First-principles data

We ran OFR2 on Ag substituting for Au (16-fold site) in Au6Cu7 (R-3m) (1 in 24) and found that its DOS within ~0.4 eV of EF is 0.310 states/eV per atom.
We ran hybrid DFT (HSE06) on a neutral Ag-on-Sc antisite in Sc2AgGa (P4/mmm, no. 123) (32-atom simulation cell) and found that its DOS within ~0.4 eV of EF is 0.492 states/eV per atom.
We ran DFT (r2SCAN) on a Zr-for-Y substitution (site 2 of 2) in Y3ScPt12 (P4/mmm, no. 123) (1 in every 6 substituted) and found that its DOS within ~0.4 eV of EF is 0.579 states/eV per atom.
We ran DFT (r2SCAN) on a Ba-for-La substitution (site 4 of 4) in La4Au3Ag (Pm, no. 6) (1 in every 16 substituted) and found that its DOS within ~0.4 eV of EF is 0.832 states/eV per atom.
We ran HSE06+D3(BJ) on a P-for-Se substitution (site 6 of 6) in TiSnTaSe6 (P3m1, no. 156) (1 in every 24 substituted) and found that its DOS within ~0.4 eV of EF is 0.208 states/eV per atom.
We ran DFT (r2SCAN) on LaPd4Zn8 (C2/m, no. 12) and found that its DOS within ~0.4 eV of EF is 0.444 states/eV per atom.
When Fe5As4 (Imm2, no. 44) is calculated with DFT (PBEsol), the DOS within ~0.4 eV of EF is 0.938 states/eV per atom, the spin polarisation in the vicinity of the Fermi level is -32.25 % and the largest atomic spin magnetic moment is 1.800 Bohr magnetons.
We ran SOGGA on Y2Cu2Ga (C2/m) (remark: doubtful: the average over energy may be far from the value at the Fermi level itself, and can even change the other way) and found that its DOS within ~0.4 eV of EF is 0.777 states/eV per atom.
We ran hybrid DFT (HSE06) on a neutral Ni-on-Au antisite (next to 8 Au and 4 Ni) in MoNiAu2 (P4mm, no. 99) (32-atom simulation cell) and found that its DOS within ~0.4 eV of EF is 0.544 states/eV per atom.
When a Ni-for-Al substitution in Y3ZnAl2 (P4/mmm, no. 123) (1 in every 8 substituted) is calculated with DFT (r2SCAN), the DOS within ~0.4 eV of EF is 0.590 states/eV per atom.
We ran r²SCAN+SOC on a neutral Sn vacancy in Sr2SnGe2 (P4/mbm) (30-atom cell) and found that its DOS within ~0.4 eV of EF is 0.475 states/eV per atom.
We ran DFT-LDA on a Cd-for-Mg substitution in MgYIn (P31m, no. 157) (1 in every 9 substituted) and found that its DOS within ~0.4 eV of EF is 0.319 states/eV per atom.
When a neutral Y vacancy defect in Y2PdAg (P4/mmm, no. 123) (32-atom simulation cell) is calculated with DFT (r2SCAN), the DOS within ~0.4 eV of EF is 0.677 states/eV per atom.
When a neutral Zn vacancy defect (site 2 of 3) in Sr2Pd4Zn5 (Fmmm, no. 69) (33-atom simulation cell) is calculated with DFT (r2SCAN), the DOS within ~0.4 eV of EF is 0.305 states/eV per atom.
We ran DFT (r2SCAN) on Cr substituting for Mn in Mn2Pd4SnSb (R-3m) (1 in 8) and found that its DOS within ~0.4 eV of EF is 0.398 states/eV per atom, its spin polarisation in the vicinity of the Fermi level is -2.52 %, its cell spin magnetic moment is 35.13 Bohr magnetons and its largest atomic spin magnetic moment is 4.322 Bohr magnetons.
We ran hybrid DFT (HSE06) on a neutral Sb vacancy defect (6-fold site) in YPd6Sb4 (P-6m2, no. 187) (33-atom simulation cell) and found that its DOS within ~0.4 eV of EF is 0.365 states/eV per atom.
When a Hf-for-Sc substitution in CaMgScIn (F-43m, no. 216) (1 in every 8 substituted) is calculated with hybrid DFT (HSE06), the DOS within ~0.4 eV of EF is 0.511 states/eV per atom.
When a Mg-for-Zn substitution (site 2 of 2) in Pd12Zn3Bi (P4/mmm, no. 123) (1 in every 6 substituted) is calculated with DFT (PBEsol), the DOS within ~0.4 eV of EF is 0.771 states/eV per atom.
We ran hybrid DFT (HSE06) on a Ta-for-Al substitution (site 2 of 3) in FeAl6 (Cmcm, no. 63) (1 in every 24 substituted) and found that its DOS within ~0.4 eV of EF is 0.263 states/eV per atom.
We ran DFT (r2SCAN) on the neutral H interstitial in Ba2Pd6AlB (C2/m, no. 12) (30-atom simulation cell) and found that its DOS within ~0.4 eV of EF is 0.372 states/eV per atom.
We ran vdW-DF-cx on Cr2Ga (I4/mmm) and found that its DOS within ~0.4 eV of EF is 0.773 states/eV per atom.
When Nb substituting for Hf in HfZr2MoN4 (P3m1) (1 in 4) is calculated with hybrid DFT (HSE06), the DOS within ~0.4 eV of EF is 0.356 states/eV per atom.
We ran hybrid DFT (HSE06) on SrAg2Al5 (Immm, no. 71) and found that its DOS within ~0.4 eV of EF is 0.254 states/eV per atom.
We ran rVV10 on RhMn2NiSe8 (C2/m, no. 12) (remark: not the ground state) and found that its DOS within ~0.4 eV of EF is 0.491 states/eV per atom, its spin polarisation in the vicinity of the Fermi level is -6.26 %, its Voigt–Reuss–Hill shear modulus is 19.54 GPa, its VRH Young's modulus is 51.78 GPa, its highest Γ-point phonon frequency of the simulation cell is 252.5 cm^-1 and its largest atomic spin magnetic moment is 2.897 Bohr magnetons.